{"formula": "rhombohedral Al₆La₂PtSi₄", "sg": "#166", "case": "Ga substituting for Si (site 1 of 2), 1 in 16", "xc": "PET-OMAD-S (machine-learned potential)", "substitution energy [eV]": 0.13}
{"formula": "orthorhombic Al₂As₃Ga₂Sb", "sg": "#35", "case": "Ge substituting for As (site 1 of 2), 1 in 12", "xc": "DFT-LDA", "remark": "doubtful: it includes the strain energy of another functional's geometry", "substitution energy [eV]": 1.22}